First-principles data

Crystal  Method  Share of the lattice thermal conductivity that is tunnelling between modes at 300 K by the Boltzmann equation in HSE06 [%]  Ratio of the best direction's lattice thermal conductivity to the worst's at 300 K by the Boltzmann equation in HSE06  Lattice thermal conductivity in HSE06 at 300 K in the worst direction [W/(m K)]  Mean width of the phonons, as a share of their frequency, at 300 K by the Boltzmann equation in HSE06 [%]  Mean lattice thermal conductivity at 300 K by the Boltzmann equation in HSE06 [W/(m K)]  measured
beta-trisilicon tetranitride  Boltzmann equation in the hybrid HSE06  0.10  2.36  138.0  0.17  200.22  thermal conductivity 0.3 W/(cm K) (β, ceramic, 298 K, hot-pressed)